Computed values

We ran r2SCAN on CsLuBiF7 (Cmcm, orthorhombic) and found that its ΔE_f is -3.42 eV/atom.
When SrZnSi2O6 (C2/c, monoclinic) is calculated with PBE, the density is 4.19 g/cc, the decomposition energy ΔE_d (compound minus competing phases) is 51 meV/atom and the atomization energy per atom is 5.65 eV/atom.
We ran r2SCAN on HgAs (Pbca, orthorhombic) and found that its density is 8.66 g/cc, its decomposition energy ΔE_d (compound minus competing phases) is 46 meV/atom and its atomization energy per atom is 1.62 eV/atom.
We ran the learned potential PET-OMATPES on Cs3LiNi2O4 (I4/mmm, tetragonal) and found that its energy above the crystal of the most stable alternative structure found, with both relaxed and evaluated by a machine-learned potential is -117 meV/atom.
When SiIF3 (P21/m, monoclinic) is calculated with r²SCAN+D4, the ΔE_f is -2.62 eV/atom.
We ran r2SCAN on Heusler Ru2TaAl (Fm-3m, cubic) and found that its density is 11.73 g/cc and its atomization energy per atom is 6.87 eV/atom.
When NaCdIn (P-6m2) is calculated with r2SCAN, the ΔE_f is -0.18 eV/atom.
We ran r²SCAN+rVV10 on RaCu2ThSe4 (C2/m, monoclinic) and found that its ΔE_f is -1.43 eV/atom.
We ran HSE06 on Li2BaSiSe4 (I-42m, tetragonal) and found that its computed minimum direct band gap is 2.81 eV. Measurements on Li2BaSiSe4 (I-42m) find a band gap of 2.47 eV (tetragonal).
We ran r2SCAN on KCuHfS3 (Cmcm, orthorhombic) and found that its density is 4.91 g/cc, its decomposition energy ΔE_d (compound minus competing phases) is -75 meV/atom and its atomization energy per atom is 4.82 eV/atom.
When orthorhombic MoB is calculated with the RPA on formation and cohesion (on PBEsol's orbitals), the random-phase-approximation (RPA) formation energy is -0.50 eV/atom and the cohesive energy in the random-phase approximation is 6.46 eV/atom. As measured, MoB (phase not stated) has a formation enthalpy of -21 kcal/mol (298 K).
We ran r2SCAN on SrEuPt2 (Cmcm, orthorhombic) and found that its volume is 25.2 A^3/atom.